First-principles data

r2SCAN+rVV10 gives beta-potassium bismuth sulfide a bulk modulus of 45 GPa. r2SCAN gives the (0001) surface of Zr3C2Te [P63/mmc] a work function of 4.7 eV. r2SCAN+rVV10 gives CsRbNi₁₂In₁₄ [P2/m, No. 10] a shear modulus of 33 GPa and a Young's modulus of 81 GPa. r2SCAN predicts that CuZn₂O₃ [Imm2, No. 44] has a shear modulus of 40 GPa and a Young's modulus of 107 GPa. r2SCAN gives the (103) surface of Ti₂Mo₂Ru [I4/mmm, No. 139] a surface energy of 3.0 J/m². r2SCAN+rVV10 gives CaScInTeSe₆ [C2, No. 5] a formation energy of -1.1 eV per atom. r2SCAN+rVV10 predicts that CuGa₄As₃Te₂ [I-4m2, No. 119] has a binding energy of a hydrogen-like donor of 3.3 meV, an orbital radius of a hydrogen-like donor of 155.1 Å and a static permittivity that screens a point charge of 14.0. r2SCAN+rVV10 gives Bi₁₅Te₂₂ [Cm, No. 8] (ISPIN = 1) a formation energy of -0.2 eV per atom. r2SCAN+U+rVV10 gives the (001) surface of NaNi₂AlO₆ [Cmcm, No. 63] (ISPIN = 1) an ionization potential of 5.0 eV. r2SCAN gives the (110) surface of MnAl2O5 [Cmcm] an ionization potential of 6.9 eV. r2SCAN+U gives NbW2O8 [P212121] a shear modulus of 58 GPa and a Young's modulus of 155 GPa. r2SCAN+rVV10 predicts that a Cuᵢ center in Mg₂Sc₇InTiTe₁₄Se₂ [R3m, No. 160] has a change of the cell's net moment with one Cu atom added of 0.94 μB.